Calculated properties

ScAlF6 (Fm-3m) | DFT-r2SCAN | density: 2.78 g/cm³ | energy above competing phases: -2 meV/atom | cohesive energy: 5.68 eV/atom
HgIr₂O₆ (C2/m) | DFT-r2SCAN | density: 9.88 g/cm³ | energy above competing phases: 92 meV/atom | cohesive energy: 4.19 eV/atom
Bi₃CoRu₃O₁₃ (Cm) | DFT-r2SCAN | density: 7.76 g/cm³ | energy above competing phases: 28 meV/atom | cohesive energy: 4.57 eV/atom | states at Fermi level: 0.12 per eV per atom
TlTaS₃ (Cmc2₁) | DFT-r2SCAN | density: 5.79 g/cm³ | energy above competing phases: 40 meV/atom | cohesive energy: 4.68 eV/atom
Ti₅PdSb₂ (P4̄m2) | DFT-r2SCAN | density: 7.08 g/cm³ | energy above competing phases: 50 meV/atom | cohesive energy: 4.57 eV/atom | states at Fermi level: 0.53 per eV per atom
CeTh₂H₆ (I4/mmm) | r2SCAN+rVV10 | density: 8.22 g/cm³ | cohesive energy: 4.09 eV/atom
BaGaSiH (P6₃/mmc) | DFT-r2SCAN | density: 4.71 g/cm³ | energy above competing phases: 15 meV/atom | cohesive energy: 3.48 eV/atom
UNi4Al (Cmmm) | DFT-r2SCAN | density: 10.03 g/cm³ | energy above competing phases: 5 meV/atom | cohesive energy: 5.00 eV/atom | states at Fermi level: 0.79 per eV per atom